Computed values

LaPtSb (space group P63mc), neutral La interstitial, 24-atom cell by r2SCAN meta-GGA -> D(E) averaged from about 0.4 eV below to about 0.4 eV above EF 0.404 states/eV per atom
B4S4Se3Te (space group P1) by DFT-LDA -> cell volume per atom 21 Å3/atom
MgCd4S3Te2 (space group I-4m2), (100) surface, 8.6 Å film by AM05 -> electron affinity χ 3.9 eV
Zr5In (space group Cmmm), (100) surface, 4.4 Å film by HSE06 hybrid DFT (remark: doubtful: it includes the strain energy of another functional's geometry) -> specific surface energy 1.5 J m-2